{"formula": "the gas-phase dissociative electron attachment e⁻ + CH2FCF2 → CH2=CF2 + F⁻", "case": "parent molecule: 1,1,2-trifluoroethyl radical", "xc": "B2GP-PLYP-D3(BJ)//ωB97X-D3(BJ)", "remark": "not checked against measurements", "thermochemical threshold at 0 K [eV]": -1.40}
{"formula": "gas-phase oxidative addition Ru(C2H5)Cp(CO) + SiH2Cl2 → Ru(SiH2Cl)(C2H5)CpCl(CO)", "xc": "ωB97X-D3(BJ)", "atomic charge of Ru in the first reactant from Hirshfeld population analysis [e]": 0.29, "Si–Cl bond length (reacting bond, second reactant) [angstrom]": 2.04, "Mayer bond order in reactant 2 of the Si–Cl bond involved in the reaction": 1.18, "Hirshfeld charge of the silicon atom in the second reactant [e]": 0.35}
{"formula": "the gas-phase dissociation Sc(OMe) → Sc + OCH3", "xc": "ωB97M-V//ωB97X-D3(BJ)", "remark": "not checked against measurements; unsure, as CCSD(T) disagrees", "bond strength (BDE, 0 K) [eV]": 4.35}
{"formula": "4H-carborundum", "sg": "P63mc", "case": "Si self-interstitial (Si_i), 4H polytype, charge -1, spin 1/2, about C1 symmetry, nucleus: C with 4 Si at 1.79 to 1.94 Å, 1.85 Å from the atom with the most spin", "xc": "DFT-HSE06", "remark": "this charge is never the stable one", "isotropic ¹³C hyperfine coupling constant [MHz]": 16.8, "¹³C anisotropic hyperfine parameter b (A∥ = a + 2b) [MHz]": 3.71, "spin-up minus spin-down electron count in the atom's Voronoi cell [electrons]": 0.035, "local s-channel spin population (PAW-sphere projection) [electrons]": 0.003, "Np↑ − Np↓ in the atom's PAW sphere [electrons]": 0.014}
{"formula": "an isolated pair of neutral Ne and Se atoms", "case": "lowest electronic state found, classical scattering by the repulsive part of the potential, Ne striking Se at rest, by laboratory energy", "xc": "scalar-relativistic r²SCAN", "remark": "not checked against measurements", "−(1/N)(dE/dx)_n at E = 126 eV [eV Å²]": 112, "−(1/N)(dE/dx)_n at E = 377 eV [eV Å²]": 204, "−(1/N)(dE/dx)_n at E = 1256 eV [eV Å²]": 329, "−(1/N)(dE/dx)_n at E = 3767 eV [eV Å²]": 446}
{"formula": "gas-phase reaction ZnCp2 + H2O → ZnCp(OH) + CpH", "xc": "PBE0-D3(BJ)", "remark": "not checked against measurements", "ΔH_rxn at 298 K [kJ mol⁻¹]": 19.0, "ΔS of reaction at T = 298 K and p = 1 bar [J/(mol K)]": 26}
{"formula": "B2NiTa", "sg": "Pnma", "case": "r2SCAN cell and atomic positions, with c > a > b", "xc": "DFT-HSE06", "G/A (ballistic) across (111) [×10¹⁵ S/m²]": 0.356}
{"formula": "an isolated pair of neutral Ar and Br atoms", "case": "lowest electronic state found", "xc": "scalar-relativistic r²SCAN", "energy of the next electron configuration found above the lowest at 0.2 Å separation [eV]": 0.81, "energy of the next electron configuration found above the lowest at 0.25 Å separation [eV]": 0.46, "energy of the next electron configuration found above the lowest at 0.4 Å separation [eV]": 0.26, "energy of the next electron configuration found above the lowest at 0.45 Å separation [eV]": 0.04, "energy of the next electron configuration found above the lowest at 0.5 Å separation [eV]": 0.34, "energy of the next electron configuration found above the lowest at 0.7 Å separation [eV]": 0.92}
{"formula": "the gas-phase reaction La(NHMe)3 → LaH(NHMe)2 + HN=CH2", "xc": "PBE0-D3(BJ)", "remark": "not checked against measurements", "ΔH_rxn at 298 K [kJ mol⁻¹]": 213.6, "ΔS of reaction at T = 298 K and p = 1 bar [J/(mol K)]": 161}
{"formula": "bixbyite diindium trioxide", "sg": "Ia-3", "case": "S substituting for O (S_O), charge +3, spin 1/2, about C1 symmetry, nucleus: In with 5 O at 2.07 to 2.25 Å and 1 S at 2.63 Å, 2.63 Å from the atom with the most spin", "xc": "DFT-HSE06", "remark": "this charge is never the stable one; the isotropic part lacks core polarization", "smallest-magnitude principal value of the ¹¹⁵In hyperfine tensor [MHz]": -88.1, "intermediate-magnitude principal value of the ¹¹⁵In hyperfine tensor [MHz]": -94.3, "largest-magnitude principal value of the ¹¹⁵In hyperfine tensor [MHz]": -99.4}
{"formula": "TiN (titanium(III) nitride)", "sg": "Fm-3m", "case": "step B, running along a close-packed row and exposing a triangular microfacet, on the nitrogen-terminated (111) surface, unreconstructed single-layer step, vicinal (553) surface, terrace width 11.2 Å, most stable edge termination in PBEsol at mid-range chemical potentials, lowest-coordinated atom 3-fold N, deficit of 0.67 N atoms per period relative to bulk plus terraces", "xc": "DFT-PBEsol", "remark": "the same calculation in r2SCAN+rVV10 missed its lab check; the unreconstructed terrace may be unstable against steps", "ledge energy per edge period with μ at the mean of its pure-element bounds [meV]": -677, "step formation energy β per unit length (chemical potentials halfway between the elemental limits) [meV/Å]": -227.3, "ledge energy per edge period in equilibrium with a pure titanium reservoir [meV]": -1972, "ledge energy per edge period in equilibrium with a pure nitrogen reservoir [meV]": 619}
{"formula": "Zr9Ni11", "sg": "I4/m", "case": "r2SCAN structure", "xc": "PBEsol + Boltzmann transport with a constant relaxation time", "remark": "the same calculation in r2SCAN missed its lab check on Hall coefficients for a constant mean free path", "ordinary Hall coefficient for B ∥ a and ωcτ ≪ 1 at 295 K (RH < 0 for electrons) [×10⁻¹⁰ m³/C]": 2.60, "weak-field ordinary Hall constant at 295 K for a c-axis field (positive if hole-like) [×10⁻¹⁰ m³/C]": 6.18, "direction-averaged ordinary low-field Hall coefficient RH at 295 K (negative for electrons) [×10⁻¹⁰ m³/C]": 3.79}
{"formula": "ordered Hf0.5Zr0.5O2", "sg": "Pc", "case": "Mn substituting for Hf (Mn_Hf), M_tot = 3 μ_B at q = 0, M_tot = 4 μ_B at q = -1", "xc": "DD-r²SCAN", "remark": "the host also self-traps holes; such barriers missed their lab check, and real ones can be far lower", "hole capture barrier Eb (classical, CCD, initial charge state q = -1) [eV]": 0.20, "non-radiative hole-capture barrier by Marcus theory, starting from charge state -1 [eV]": 0.07}
{"formula": "SiPh(OMe)3 adsorbed on hydroxylated monoclinic HfO2(-111), with 2.3 terminal OH and 2.3 bridging OH per nm²", "case": "coverage 0.76 per nm², intact", "xc": "rev-vdW-DF2//r²SCAN+rVV10", "remark": "not checked against measurements", "adsorption energy E_ads (negative = exothermic) [eV]": -1.85}
{"formula": "C2H2 adsorbed on the Ir(111) surface precovered with 15.5 × 10^14 Zn atoms/cm²", "case": "surface cell area 1.03 nm²", "xc": "rev-vdW-DF2", "net atoms-in-molecules (AIM) charge of the adsorbate [e]": -0.74, "ΔWF on adsorption [eV]": -0.21, "highest harmonic vibrational frequency of the adsorbate [cm-1]": 2959}
{"formula": "the reaction cyclo[C(CH3)N(CH3)SiN(CH3)]* → SiN(C(CH3)(NCH3))(CH3)* on Ru(10-11)", "xc": "rev-vdW-DF2", "r(Si···N) of the scissile bond in the transition structure [angstrom]": 2.24, "magnitude of the imaginary vibrational wavenumber at the saddle point, slab kept rigid [cm-1]": 280, "net charge on the adsorbate at the saddle point (Bader partitioning) [e]": -0.03, "zero-point energy contribution to the forward activation barrier [eV]": -0.03}
{"formula": "(2,4-dimethylpentadienyl)(ethylcyclopentadienyl)ruthenium adsorbed on hydroxylated monoclinic ZrO2(-111), with 4.5 bridging OH per nm²", "case": "coverage 0.75 per nm², intact", "xc": "r²SCAN+rVV10", "remark": "not checked against measurements", "adsorption energy E_ads (negative = exothermic) [eV]": -1.04}
{"formula": "Mg + Se system (two neutral atoms in free space)", "case": "state: lowest found, energy reference: free atoms", "xc": "scalar-relativistic PBE0", "remark": "not checked against measurements", "interaction energy ΔE_int at 1.1 Å [eV]": 45.56, "interaction energy ΔE_int at 1.2 Å [eV]": 31.07, "interaction energy ΔE_int at 1.3 Å [eV]": 21.10, "interaction energy ΔE_int at 1.4 Å [eV]": 13.95, "interaction energy ΔE_int at 1.5 Å [eV]": 8.752, "interaction energy ΔE_int at 1.6 Å [eV]": 5.008}
{"formula": "perovskite modification of SrZrO3", "case": "coherently strained (001) film, biaxial ε∥ = -2%, P21/m symmetry, referred to pseudocubic axes with b ≥ a", "xc": "DFT-PBEsol", "remark": "not checked against measurements", "a [angstrom]": 4.008, "b-axis length [angstrom]": 4.008, "c [angstrom]": 4.154, "V_cell/Z [Å^3]": 66.71, "mean interoctahedral B–X–B bond angle [deg]": 154.1, "maximum deviation of the cell angles from 90° [deg]": 0.4}
{"formula": "diamond cubic Si", "sg": "Fd-3m", "case": "interstitial W, charge +1, spin 1/2, about C3v symmetry, nucleus: W with 10 Si at 2.43 to 2.79 Å, part of the defect and with the most spin", "xc": "PBEsol on HSE06 geometries", "remark": "transition-metal guests' couplings missed their lab check; sensitive to the k-mesh; much of the isotropic part may be the PAW potential's error; the PAW potential made test molecules' isotropic parts too large; rough, as it's sensitive to the k-mesh; the orbital term is left out, and may be large; the isotropic part lacks core polarization", "¹⁸³W Fermi contact coupling a_iso [MHz]": -3.61}
{"formula": "amorphous InGaZnO4 with a low mass density of 5.24 g cm⁻³", "case": "O atom (of a hydroxyl; neighbours Ga at 1.86 Å (which has 4 O), Zn at 1.92 Å (4 O); H at 0.982 Å; 0.98 Å from the defect) at interstitial H (charge +1; as a hydroxyl; nearest metals Ga at 2.4 Å, Zn at 2.4 Å, In at 3.1 Å, Ga at 3.3 Å and Ga at 3.3 Å)", "xc": "HSE06 ΔSCF on r²SCAN geometries", "remark": "a learned potential made the glass; without the cell's charged background, about 0.2 eV higher per unit of positive charge", "core-electron binding energy shift ΔCEBE of O 1s from the O mean in the defect-free film [eV]": 1.60}
{"formula": "reaction Ni(iPr-dad)2(g) + 2/3 Si3H8(g) → NiSi2(s) + iPr-dad(g) + CH3CHCH2(g) + CH2CCH2(g) + 2 HCN(g) + 14/3 H2(g)", "case": "iPr-dad: 1,4-diisopropyl-1,4-diazabutadiene", "xc": "r²SCAN+rVV10//rev-vdW-DF2", "remark": "this method missed its lab check, putting depositions too far uphill", "reaction energy without zero-point or thermal corrections [eV]": 5.50, "Gibbs reaction energy at 200 °C, all gases at 1 bar each [eV]": -1.02, "Gibbs reaction energy at 300 °C, all gases at 1 bar each [eV]": -2.18, "Gibbs reaction energy at 400 °C, all gases at 1 bar each [eV]": -3.35}
{"formula": "a-In–Ga–Zn–O with cation ratio In:Ga:Zn = 1:3:6", "case": "O atom (bonded to 1 In and 3 Zn; 3.31 Å from the defect) at an O vacancy holding one H (charge -1; as H on metal; the missing O was bonded to 2 In, 1 Ga and 1 Zn; nearest metals In at 2.0 Å, Zn at 2.0 Å, Ga at 2.5 Å, In at 2.6 Å and Zn at 3.1 Å)", "xc": "HSE06 on r²SCAN geometries", "remark": "such values missed their lab check; a learned potential made the glass; the structure isn't a minimum in HSE06; metals trap two of the electrons, and in HSE06 such forms are almost never as stable as charge +1; includes a lasting rearrangement of the glass", "oxygen-17 quadrupolar coupling C_Q [MHz]": -2.44}
{"formula": "a-In–Ga–Zn–O with cation ratio In:Ga:Zn = 1:1:2", "case": "In atom (bonded to 6 O; to 5 O without the defect; 2.76 Å from the defect) at an O vacancy holding two H (charge +2; as one H on metal and a hydroxyl; the missing O was bonded to 2 In and 2 Zn; nearest metals In at 2.0 Å, Zn at 2.5 Å, In at 2.8 Å, Zn at 3.1 Å and Zn at 3.5 Å)", "xc": "HSE06 on r²SCAN geometries", "remark": "such values missed their lab check, which had only other elements; a learned potential made the glass", "¹¹⁵In C_Q [MHz]": 268}
{"formula": "aqueous equilibrium [Ge(C4H4O6)(OH)3(H2O)]⁻ ⇌ [Ge(C4H3O6)(OH)3]²⁻ + H2O + H⁺", "case": "ligand, in any protonation state: L-tartrate", "xc": "PBE0-D3(BJ)/SMD//B3LYP-D4 with 12 explicit outer waters", "remark": "the same calculation in ωB97M-V/SMD missed its lab check; the method's mean absolute error on like measurements is 2.2 log units", "acid ionization constant (pK_a) at 25 °C": 4.2}
{"formula": "Ag_Li defect at the (11-20) 180° domain wall in R3c LiNbO3", "case": "Y-type wall, q = 0, defect at (0.25, 0.25, 0.25) in the rhombohedral cell of the paraelectric parent, 82 Å² of wall per defect", "xc": "LDA on r²SCAN+rVV10 geometries", "remark": "not checked against measurements", "defect binding energy at the domain wall, where positive values favor binding [eV]": 0.119, "absolute value of the defect energy difference between the two domains [eV]": 0.004}
{"formula": "adsorbed SiCl2I2 on the Si-terminated (011) facet of IrSi (axes chosen so that b < a < c)", "xc": "optB88-vdW//rev-vdW-DF2", "remark": "the same calculation in rev-vdW-DF2 missed its lab check", "E_ads (negative if bound) [eV]": -0.88, "energy of formation from HCl(g), SiH4(g), HI(g) and H2(g) [eV]": -3.83}
{"formula": "AsLuPt", "sg": "P63/mmc", "case": "cell and coordinates from the r²SCAN meta-GGA", "xc": "DFT-r2SCAN", "G/A (ballistic) across (0001) [×10¹⁵ S/m²]": 0.353, "G/A (ballistic) across (10-10) [×10¹⁵ S/m²]": 0.186, "G/A (ballistic) across (11-20) [×10¹⁵ S/m²]": 0.180, "G/A (ballistic) across (10-11) [×10¹⁵ S/m²]": 0.213}
{"formula": "Ti at the bcc-Mo Σ17 (530)[001] symmetric tilt grain boundary", "case": "X_Mo substitutional at the GB, distance to GB plane 3.6 Å, one X atom per 0.87 nm²", "xc": "DFT-r2SCAN", "remark": "this method missed its lab check", "impurity segregation energy with respect to the substitutional position in bulk Mo (negative = attractive) [eV]": 0.18}
{"formula": "5-layer stack of BN in Ab Ca Ac Ca Ac stacking", "case": "site order: bottom to top, uppercase = anion", "xc": "rev-vdW-DF2 with spin-orbit coupling", "remark": "not checked against measurements", "atom-averaged electrostatic potential of layer 2 minus that of layer 1 (counting from the bottom) [mV]": -105.1, "atom-averaged electrostatic potential of layer 3 minus that of layer 2 (counting from the bottom) [mV]": -0.7, "atom-averaged electrostatic potential of layer 4 minus that of layer 3 (counting from the bottom) [mV]": -1.5, "atom-averaged electrostatic potential of layer 5 minus that of layer 4 (counting from the bottom) [mV]": -28.7}
{"formula": "gas-phase reaction MoOF4 + SiH3OSiOSiH3 → MoO(SiF(OSiH3)2)F3", "case": "second reactant: a molecular model of a twofold Si, which is a silylene; surface modeled: silica", "xc": "ωB97X-D3(BJ)", "r(Mo···F) in the product (cleaved bond) [angstrom]": 3.24, "MBO of the broken Mo–F bond in the product": 0.02, "distance between the newly bonded Mo and Si atoms in the product [angstrom]": 2.54, "MBO of the newly formed Mo–Si bond in the product": 0.83, "distance between the newly bonded Si and F atoms in the product [angstrom]": 1.60, "MBO of the newly formed Si–F bond in the product": 1.16}
{"formula": "Ba-doped m-HfO2 (P21/c), 9.38 cat% Ba, with 4.69% compensating O vacancies", "case": "fully relaxed, single Hf29Ba3O61 SQS", "xc": "DFT (LDA)", "mean strain-clamped static permittivity, electronic plus ionic": 18.3, "lowest principal static dielectric constant at constant strain": 15.4, "ε2^S (static, ε1^S ≤ ε2^S ≤ ε3^S, principal values)": 19.3, "highest principal static k value at fixed strain": 20.2}